Simulation summary

Calculations on an O atom (bonded to 1 In, 1 Ga and 1 Zn; to 1 In, 1 Ga and 2 Zn without the defect; 2.96 Å from the defect) at interstitial H (charge -1; as H on metal; nearest metals Zn at 1.7 Å, In at 2.0 Å, Ga at 2.4 Å, Zn at 3.0 Å and Ga at 3.1 Å) in amorphous InGaZnO$_{4}$ quenched at 3 K/ps with HSE06 on r2SCAN geometries (remark: such values missed their lab check; a learned potential made the glass; usually not the lowest form at this charge) yield a C_Q (e²qQ/h) of ¹⁷O of 3.66 MHz.